BiPt3O4 (3 1 0) surface [Pm-3n] by PBEsol → E_vac − E_F 4.64 eV